Crystal; Symmetry; System; Functional; Remark; Result
Rh2CoAl; -; (11-20) surface slab, about 8 Å thick, with Ni for the outermost Al; HSE12; -; "electronic DOS in a window of about ±0.2 eV centered on the Fermi energy 0.295 states/eV per atom; degree of spin polarisation around EF -9.42 %; maximum local spin moment 2.213 μ_B"
CoCuSnBi; P3m1; (11-20) surface, 6.1 Å film; HSE06; -; electronic DOS in a window of about ±0.2 eV centered on the Fermi energy 0.526 states/eV per atom
PdGeSe4; P2/m; -; MS-B86bl; -; electronic DOS in a window of about ±0.2 eV centered on the Fermi energy 0.221 states/eV per atom
NbW2MoS8; Pm; 2D form, 2 layers; r2SCAN+D3(BJ); -; electronic DOS in a window of about ±0.2 eV centered on the Fermi energy 0.280 states/eV per atom
In3PAs2; P-3m1; (10-10) surface, 13.7 Å film; HSE06; -; electronic DOS in a window of about ±0.2 eV centered on the Fermi energy 0.376 states/eV per atom
Ta6Ru7; R-3m; (10-11) surface, 13.1 Å film; BEEF-vdW; -; electronic DOS in a window of about ±0.2 eV centered on the Fermi energy 0.974 states/eV per atom
Hf2IrPd; Cmcm; -; HSE06; -; electronic DOS in a window of about ±0.2 eV centered on the Fermi energy 0.427 states/eV per atom
IrIn2; I4/mcm; (101) surface, 12.8 Å film; LDA; -; electronic DOS in a window of about ±0.2 eV centered on the Fermi energy 0.529 states/eV per atom
WPd4; I4/m; -; PBEsol; -; "electronic DOS in a window of about ±0.2 eV centered on the Fermi energy 0.744 states/eV per atom; shear modulus (VRH average) 96.31 GPa; modulus of elasticity (Hill average) 255.5 GPa; elastic modulus C11 347.2 GPa; elastic modulus C12 174.8 GPa; elastic modulus C13 207.9 GPa"
WIrCo2; -; (010) film, about 9 Å thick ({10-10} on the underlying hexagonal axes), with Ni for the outermost Ir; r2SCAN; -; "electronic DOS in a window of about ±0.2 eV centered on the Fermi energy 0.661 states/eV per atom; degree of spin polarisation around EF -0.35 %; maximum local spin moment 1.164 μ_B"
MnFeCoPd; P4mm; (110) surface, 7.7 Å film; PBEsol; -; "electronic DOS in a window of about ±0.2 eV centered on the Fermi energy 1.005 states/eV per atom; degree of spin polarisation around EF -14.13 %; maximum local spin moment 3.900 μ_B"
TiRu2Ni3Al4; P4mm; (110) surface, 6.3 Å film; HSE06; -; electronic DOS in a window of about ±0.2 eV centered on the Fermi energy 0.325 states/eV per atom
Pt3Au2Cu4; C2/m; (100) surface, 8.0 Å film; r2SCAN; -; electronic DOS in a window of about ±0.2 eV centered on the Fermi energy 0.514 states/eV per atom
TiFePt2; I4/mmm; (100) surface, 3.8 Å film; r2SCAN; doubtful; "electronic DOS in a window of about ±0.2 eV centered on the Fermi energy 0.871 states/eV per atom; degree of spin polarisation around EF -43.13 %; maximum local spin moment 3.317 μ_B"
HfZrTaS6; P312; 2D form, 1 layer; r2SCAN+SOC; -; electronic DOS in a window of about ±0.2 eV centered on the Fermi energy 0.417 states/eV per atom
Ti2IrRh; Cmcm; (001) surface, 6.4 Å film; HSE06; -; electronic DOS in a window of about ±0.2 eV centered on the Fermi energy 0.600 states/eV per atom
MnAu8Cu2; C2/m; (001) surface, 12.1 Å film; BEEF-vdW; -; "electronic DOS in a window of about ±0.2 eV centered on the Fermi energy 0.336 states/eV per atom; degree of spin polarisation around EF -10.40 %; maximum local spin moment 4.019 μ_B"
SrMgGa4; P-6m2; (11-20) surface, 11.0 Å film; HISS; -; electronic DOS in a window of about ±0.2 eV centered on the Fermi energy 0.384 states/eV per atom
SrPdNiSb2; P4/nmm; (100) surface, 4.5 Å film; r2SCAN; -; electronic DOS in a window of about ±0.2 eV centered on the Fermi energy 0.653 states/eV per atom
Ir2Cu3; R-3m; -; SOGGA; -; electronic DOS in a window of about ±0.2 eV centered on the Fermi energy 0.650 states/eV per atom
Ti2NbZn; I4/mmm; (100) surface, 5.9 Å film; r2SCAN+SOC; -; electronic DOS in a window of about ±0.2 eV centered on the Fermi energy 1.200 states/eV per atom
ZrCu2Ga; P63/mmc; (10-10) surface, 3.6 Å film; HSE06; -; electronic DOS in a window of about ±0.2 eV centered on the Fermi energy 0.685 states/eV per atom
Sr2In3Bi2; C2/m; (110) surface, 14.2 Å film; PBEsol; -; electronic DOS in a window of about ±0.2 eV centered on the Fermi energy 0.404 states/eV per atom
La3FeC3; Cmcm; (010) surface, 10.6 Å film; PBEsol; -; "electronic DOS in a window of about ±0.2 eV centered on the Fermi energy 0.708 states/eV per atom; degree of spin polarisation around EF -0.09 %; maximum local spin moment 0.862 μ_B"